First-principles data

compound  symmetry  method  remark  mixing energy relative to TaC and MoC in the Fm-3m structure [meV per atom]
Mo3TaC4  Pm-3m  r2SCAN  doubtful: the cell and its end members may not have kept one structure  1.690